* pristine Ta(110), N atom (in C4H12NSi; bonded to 2 C and Si, and to Ta of the surface) of reacted SiMe2(NMe2)2 (split into C4H12NSi (on Ta), C2H5N (on Ta) and H (on Ta)), coverage 0.81 per nm²: PBEsol ΔSCF on r²SCAN+rVV10 geometries (remark: not checked against measurements; other products may be lower) work-function-corrected N 1s BE shift (adsorbate-free surface Φ added) relative to N bonded to 2 C and Si in gas-phase Me2Si(NMe2)2 0.30 eV
* monoclinic HfO2, Sn-N pair (Sn_Hf–N_i), charge 0, spin 1/2, about C1 symmetry, nucleus: O with 1 N at 1.32 Å and 2 Hf at 2.15 to 2.48 Å, part of the defect, 1.32 Å from the atom with the most spin: DD-PBE0 on HSE06 geometries isotropic ¹⁷O hyperfine constant A_iso -33.4 MHz, anisotropic ¹⁷O hyperfine coupling constant b (A∥ = a + 2b) -64.5 MHz, CQ(¹⁷O) -9.87 MHz, ∫(ρ↑ − ρ↓) dV over the atom's Voronoi cell 0.361 electrons
* Si, substitutional W (W_Si), charge -1, 1 unpaired electron, no free-carrier scattering, 1e20 defects/cm³: HSE06 (partly with r²SCAN force constants) + T-matrix and Boltzmann transport (remark: the same calculation in r2SCAN missed its lab check on dopants that give free carriers; leaves out scattering by the defect's spin or reorientation; from a small supercell, whose images affect the defect strongly; the force constants are rough) average mass-only phonon-defect scattering rate at 1 THz 1.1 ns⁻¹, average mass-only phonon-defect scattering rate at 1.5 THz 9.3 ns⁻¹, average mass-only phonon-defect scattering rate at 2 THz 94 ns⁻¹, average mass-only phonon-defect scattering rate at 3 THz 180 ns⁻¹, average mass-only phonon-defect scattering rate at 4 THz 77 ns⁻¹, average mass-only phonon-defect scattering rate at 6 THz 72 ns⁻¹
* amorphous ternary oxide containing gallium and zinc in a mole ratio of 1 to 1, O atom (bonded to 4 Zn; 2.71 Å from the defect) at interstitial H (charge -1; as H on metal; nearest metals Zn at 1.7 Å, Ga at 1.8 Å, Zn at 3.1 Å, Zn at 3.2 Å and Ga at 3.2 Å): r²SCAN (remark: such values missed their lab check; a learned potential made the glass; usually not the lowest form at this charge) C_Q(¹⁷O) 0.54 MHz, EFG asymmetry parameter η 0.85
* O-site C with added H close to the a-Al2O3/a-InGaZn4O7 interface, 0.3 Å into the amorphous Al2O3 from interface 1: HSE06 (remark: one site in one model) net spin magnetic moment in charge state +1 0.00 μ_B
* surface reaction CH2CH(CH2)O* + O* ⟶ CH2CH(CH)O* + OH* on the Ir(100) slab: harmonic transition-state theory on r²SCAN+rVV10//rev-vdW-DF2 (remark: the same calculation in rev-vdW-DF2 missed its lab check on barriers) log10 of the site-normalized forward rate constant in s⁻¹ at unit coverages, 200 °C 3.4, log10 of the site-normalized forward rate constant in s⁻¹ at unit coverages, 300 °C 5.1, log10 of the site-normalized forward rate constant in s⁻¹ at unit coverages, 400 °C 6.2, log10 of the site-normalized backward rate constant in s⁻¹ at unit coverages, 300 °C 3.5
* antipolar orthorhombic (Pbca) HfO2 with Tb on 12.5% of the cation sites and compensating vacancies on 3.12% of the O sites, stress-free, one quasi-random Hf28Tb4O62 cell: r²SCAN (remark: not checked against measurements) shortest cell edge in the pseudocubic setting 5.061 Å, pseudocubic lattice parameter bpc, with apc ≤ bpc ≤ cpc 5.129 Å, longest pseudocubic lattice constant 5.262 Å
* HBr adsorbed on Pt(111), with a quarter layer of O in fcc hollows (2×2), coverage 0.94 per nm², intact: rev-vdW-DF2 (remark: not checked against measurements; at best metastable, as a reacted form is lower in r2SCAN+rVV10) adsorption energy E_ads (negative = exothermic) -0.48 eV
* amorphous ternary oxide containing gallium and zinc in a mole ratio of 1 to 2, hydroxyl's H at interstitial H (charge +1): LAK on r²SCAN geometries (remark: such values missed their lab check, which had only other elements; a learned potential made the glass; most sites include a lasting rearrangement of the glass) ⟨abs(C_Q)⟩ of ²H over 3 sites whose O is bonded to 2 Zn 0.259 MHz, ⟨abs(C_Q)⟩ of ²H over 9 sites whose O is bonded to 3 Zn 0.259 MHz
* SiH2Cl2 on GaN(0001) with F:top-Ga = 3:4, coverage 0.95 per nm², reacted: split into SiH2Cl (on F and Ga) and Cl (on Ga), 1 Si-Cl bond opened: rev-vdW-DF2//r²SCAN+rVV10 (remark: not checked against measurements; the slab has an unscreened polarization field; other products may be lower) reactive adsorption energy E_ads vs. gas-phase adsorbate (more negative = stronger binding) -1.55 eV
* surface reaction Al(C2H5)2* + NiCl2* ⟶ Al(C2H5)2Cl* + NiCl* on the Al-terminated NiAl(100) slab: optB88-vdW//rev-vdW-DF2 (remark: this method puts whole depositions too far uphill) reaction energy for separately adsorbed reactants and products 0.04 eV
* Zr3Al in the amorphous state, melt-quenched: PBEsol (remark: a learned potential made the glass) mass per unit volume 5.97 g/cc, volume change from the Pm-3m crystal with as many atoms (uncertain by 0.5 points or more) 3.0 %
* InAs, Sn on the As site (Sn_As), charge +1, 2 unpaired electrons, no free-carrier scattering, 1e20 defects/cm³: PBEsol (partly with r²SCAN force constants) + T-matrix and Boltzmann transport (remark: the same calculation in r2SCAN missed its lab check on dopants that give free carriers; the defect's scattering is probably a little low; leaves out scattering by the defect's spin or reorientation; rough, as its electronic state depends on the k-points; the host's gap nearly or wholly closes in this functional) defect contribution to the mean phonon scattering rate at 0.5 THz 0.35 ns⁻¹, defect contribution to the mean phonon scattering rate at 1 THz 31 ns⁻¹, defect contribution to the mean phonon scattering rate at 1.5 THz 70 ns⁻¹, defect contribution to the mean phonon scattering rate at 2 THz 71 ns⁻¹
* W(CO)4(thf) → W(CO)4 + thf in the gas phase, thf: tetrahydrofuran: B2GP-PLYP-D3(BJ)//ωB97X-D3(BJ) (remark: not checked against measurements) D_0 1.73 eV
* gaseous MoCl5(thf)⁺, singlet, cation of: pentachloro(tetrahydrofuran)molybdenum: ωB97X-D3(BJ) zero-point vibrational energy 3.488 eV
* gaseous ZrCl3(NiPr2), name: trichloro(diisopropylamido)zirconium: G0W0@ωB97X-D3(BJ)//ωB97X-D3(BJ) (remark: not checked against measurements) negative of the energy of occupied level 19 relative to vacuum, counted from the highest, degenerate levels grouped 22.8 eV, negative of the energy of occupied level 20 relative to vacuum, counted from the highest, degenerate levels grouped 23.5 eV, negative of the energy of occupied level 21 relative to vacuum, counted from the highest, degenerate levels grouped 24.1 eV, negative of the energy of occupied level 22 relative to vacuum, counted from the highest, degenerate levels grouped 25.5 eV, negative of the energy of occupied level 23 relative to vacuum, counted from the highest, degenerate levels grouped 28.0 eV, negative of the energy of occupied level 24 relative to vacuum, counted from the highest, degenerate levels grouped 37.9 eV
* CoSi (P213), randomly placed interstitial C atoms, 3.1 per 100 lattice sites, begun with parallel moments, atoms at rest, averaged over directions, two spin channels in parallel: PBEsol + Kubo-Greenwood (remark: not checked against measurements; spin mixing could raise it; unreliable and perhaps mostly an artifact, as the method gives even the perfect crystal a sizable resistivity; the host has few or slow carriers, so it may be off severalfold; the interstitials may not be on their most stable site; another site could change it twofold or more) ρ0 399 uOhm cm, residual resistivity per unit defect concentration 130 μΩ cm per % of sites
* H3PO4-mediated Si–N bond breaking with H3O⁺ participation in the Si(NH2)2(OH)-N(SiH3)2 cluster model of SiN_x in aqueous media, 3 further explicit waters, etchant at 1 mol/L, its parts already together, associative path: PBE0-D3(BJ)/SMD//B3LYP-D4 (remark: this method missed its lab check; in ωB97M-V/SMD it lies below a neighboring minimum, so is no barrier from that side) activation free energy from the separated reactants to the first transition state (Si–O bond formation) at 25 °C -14.7 kJ/mol
* the reaction SiH3N(CH3)2* → SiH2N(CH3)2* + H* on Si-terminated NbSi2(10-12) precovered with 3.9 CH3O per nm², 1.53 nm² cell: rev-vdW-DF2 (remark: the layer rearranges into a higher form than its reference, and a lower one may exist) r(Si···H) of the scissile bond in the transition structure 1.99 Å, rigid-slab imaginary frequency at the first-order saddle point, given as a positive number 239 1/cm, q_ads(TS), net Bader charge -0.75 e, zero-point energy contribution to the forward activation barrier -0.05 eV
* aqueous oxidation of the Ge-H bond of Ge(GeH3)3-H (a cluster model of germanium) by H2O2 with F⁻, 3 further explicit waters, etchant at 1 mol/L, its parts already together, one-step oxidation: PBE0-D3(BJ)/SMD//B3LYP-D4 (remark: this method missed its lab check) G(reactant complex) − G(separated reactants) at 25 °C 17.0 kJ/mol, ΔG‡ (separated-reactant reference), Ge-O and H-O formation with Ge-H and O-O rupture and H transfer, 25 °C 124.7 kJ/mol, G_rel of the product complex (25 °C, reference: infinitely separated reactants) -328.3 kJ/mol
* rhombohedral LaAlO3 (R-3c), Sb on the Al site (Sb_Al), in its lowest form at each charge: r²SCAN (remark: rough, as the host's stress is far from linear; not checked against measurements) defect relaxation volume for q = 0 23.5 Å3, biaxial strain coefficient of the formation energy, (001) plane, tensile strain positive, charge state q = 0 -658 meV/%, dE_f/dε (uniaxial stress ∥ [100], tensile ε > 0, q = 0) -148 meV/%
* zinc-blende Si0.5Ge0.5 (F-43m), Hg on the Si site (Hg_Si), an ordered alloy, charge -1, spin 1/2, about Cs symmetry, nucleus: Ge with 4 Si at 2.40 to 2.41 Å, 3.82 Å from the atom with the most spin, mean of 2 alike: HSE06 (remark: sensitive to the k-mesh; the isotropic part lacks core polarization) isotropic hyperfine coupling A_iso of the ⁷³Ge nucleus -8.53 MHz, anisotropic ⁷³Ge hyperfine coupling constant b (A∥ = a + 2b) -2.14 MHz
* the transition state of the gas-phase ligand exchange Ir(cod)Cp + AlH3 → IrH(cod) + AlH2Cp, singlet path, step 1 of 2; cod: 1,5-cyclooctadiene: ωB97X-D3(BJ) absolute frequency of the imaginary mode 327 1/cm, r_Ir–Al (extra reactant–reactant bond) 3.00 Å, Mayer bond order (MBO) of the additional Ir–Al bond linking the reactants 0.18, Hirshfeld charge of the first reactant fragment 0.24 e
* PtAl2 (Fm-3m), S trapped at a vacancy of Pt, S next to 8 Al: PBEsol on rescaled r²SCAN geometries (remark: not checked against measurements; the lowest interstitial has a host atom off its site, which may take a high barrier to reach; in the undisturbed crystal it would dissolve less, bind to vacancies much more strongly and perhaps move faster) vacancy trapping energy of interstitial sulfur neglecting zero-point energy (positive when trapping is favorable) 2.15 eV, zero-point-corrected vacancy binding energy E_bind of interstitial S (ZPE from r2SCAN, positive when binding is favorable) 2.15 eV
* polar Pca2₁ HfO2 containing Sr on 6.25% of cation sites together with compensating O-site vacancies on 3.12% of O sites, (001) film at -2% biaxial strain, one quasi-random Hf30Sr2O62 cell, uniform polarization reversal with oxygen crossing the cation planes, through Pbcm: PBEsol (remark: not checked against measurements) ΔE between final and initial polarization states, E_final − E_initial, with dopants kept on their original sites -0.1 meV per formula unit, Ps = ΔP/2 along the c axis 62.2 μC/cm²
* gas-phase ligand exchange between Mo(N(CH3)2)4 and SiH2I2 giving Mo(N(CH3)2)3I and SiH2IN(CH3)2: transition-state theory with Eckart tunneling on r²SCAN-D4//ωB97X-D3(BJ) (remark: not checked against measurements; part of the path wasn't followed, so the barrier may be higher; one step's saddle wasn't found in DFT; overstated, as the saddle lies below the reactants) log10 rate constant (cm3 molecule-1 s-1, 100 °C, high-P limit) -21.3, log10 rate constant (cm3 molecule-1 s-1, 200 °C, high-P limit) -20.4, log10 rate constant (cm3 molecule-1 s-1, 300 °C, high-P limit) -19.8, log10 rate constant (cm3 molecule-1 s-1, 400 °C, high-P limit) -19.3
* anatase TiO2 (I41/amd) with H on 0.781% of the O sites (4.6×10²⁰ cm⁻³), periodic array of neutral dopants, at the undoped r2SCAN lattice, no spin-orbit coupling: LAK on r²SCAN geometries (remark: not checked against measurements) number of free electrons per dopant atom 1
* amorphous In-Ga-Zn-O (In:Ga:Zn = 5:1:3), O atom (neighbours Zn at 1.87 Å (which has 4 O), In at 2.08 Å (5 O), In at 2.12 Å (5 O); 2.62 Å from the defect) at an O vacancy holding one H (charge -1; as H on metal; the missing O was bonded to 3 In and 1 Zn; nearest metals In at 2.0 Å, In at 2.0 Å, Zn at 2.3 Å, In at 2.5 Å and In at 3.7 Å): r²SCAN (remark: such values missed their lab check; a learned potential made the glass; it may ionize in a larger cell; metals trap two of the electrons, and in HSE06 such forms are almost never as stable as charge +1) C_Q(¹⁷O) 2.93 MHz, EFG asymmetry parameter η 0.62
* 3C-SiC, N interstitial (N_i), net spin 1 μB at charge 0 and 0 μB at charge -1: HISS (remark: a lower electronic state was found; the carrier changes its orbital on the way; such barriers missed their lab check, and real ones can be far lower) height of the crossing point above the initial-state minimum in the configuration coordinate diagram, electron capture at q = 0 0.42 eV, Marcus activation energy for electron capture by the defect in charge state 0 0.22 eV, Marcus barrier height for hole trapping at the defect with charge -1 0.60 eV
* amorphous In-Zn oxide (In:Zn = 5:1), O atom (bonded to 3 In; to 4 In without the defect; 2.94 Å from the defect) at an O vacancy with one H 3.4 Å away (charge -1; as H on metal; the missing O was bonded to 3 In and 1 Zn; the metals nearest to the vacant site are In at 1.7 Å, In at 2.0 Å, In at 2.4 Å, In at 2.5 Å and Zn at 3.7 Å): LAK on r²SCAN geometries (remark: such values missed their lab check; a learned potential made the glass; the structure isn't a minimum in HSE06; it may ionize in a larger cell; metals trap two of the electrons, and in HSE06 such forms are almost never as stable as charge +1) C_Q(¹⁷O) 3.56 MHz
* H-free amorphous silicon oxycarbide (9% C) with one extra Sn atom, charge 0, mean over cells: r²SCAN (remark: the glass is a bond-switching model) Q_Bader(Sn) at the saddle point of the migration path 0.63 e, net spin moment at the transition state of migration 0.0 μ_B, minimum Sn–neighbour separation at the saddle point of the migration path 2.33 Å, transition-state strain energy of the glass matrix for migration 2.27 eV
* surface step MoCl5* + SiCl3* → MoCl4* + SiCl4* at Si-terminated MoSi2(10-11) in its hexagonal phase: r²SCAN+rVV10//rev-vdW-DF2 (remark: this method puts whole depositions too far uphill; the surface itself rearranges) reaction energy for separately adsorbed reactants and products 0.34 eV